{"formula": "InLa3Se6", "sg": "#36", "xc": "r²SCAN+rVV10", "enthalpy of formation [eV/atom]": -1.93}
{"formula": "Au2Mg2Sr", "sg": "#123", "xc": "r2SCAN", "enthalpy of formation [eV/atom]": -0.60}